Simulation summary

| Compound | Symmetry | Functional | Remark | m_e* [m₀] |
|---|---|---|---|---|
| Ba3SrBi2O (barium strontium bismuth oxide) | Immm | PBEsol+D3 | - | 0.13 |
| CaGeSeO6 | P312 | r²SCAN | - | 0.58 |
| Al3GaP2Sb2 | C2 | r²SCAN | - | 0.43 |
| CuHg2ScSe4 (copper mercury scandium selenide) | I-4 | r²SCAN | - | 0.24 |
| NaLuTe2 (sodium lutetium telluride) | R-3m | r²SCAN | - | 0.44 |
| K2PbCl6 (potassium lead chloride) | P-3m1 | HISS+SOC | - | 0.61 |
| KRbCaZn2Se4 | Cm | AM05 | - | 0.22 |
| KNaLiVS4 | I-4 | GGA-PBEsol | - | 1.37 |
| BaCaSe6 (barium calcium selenide) | Amm2 | r²SCAN | doubtful: the gap is so narrow that the bands may be inverted | 0.20 |
| Au2MgSiSe2Te2 | C2 | GGA-PBEsol | - | 0.38 |
| CaCuN | P42/mmc | GGA-PBEsol | doubtful: the gap is so narrow that the bands may be inverted | 0.10 |
| CaZn3O4 (calcium zinc oxide) | R-3m | GGA-PBEsol | - | 0.25 |
| PbZnSe2 (lead zinc selenide) | Cm | WC | - | 0.76 |
| YMgNS | R-3m | rVV10 | - | 0.57 |
| Al2TeSe4 | I4/m | AK13 | - | 0.84 |
| MgThBr6 (magnesium thorium bromide) | P-31m | HSE06+D3(BJ) | - | 1.10 |
| K2ZnSiS4 | I-4 | r²SCAN | - | 0.37 |
| CaCdNH | P6_3mc | r²SCAN | - | 0.25 |
| In4AlP5 (indium aluminum phosphide) | Imm2 | GGA-PBEsol | - | 0.08 |
| MgAu2Se4 (magnesium gold selenide) | I4_1/a | r²SCAN | - | 0.75 |
| K2Na2ZrS3Se | Cm | r²SCAN | - | 0.79 |
| HgZn2CdTe4 (mercury zinc cadmium telluride) | Pm | r²SCAN | - | 0.07 |
| Li2RaPbSe4 (lithium radium lead selenide) | I-42m | r²SCAN | - | 0.44 |
| Cs3AuCl2 (cesium gold chloride) | I4/mmm | WC | - | 0.47 |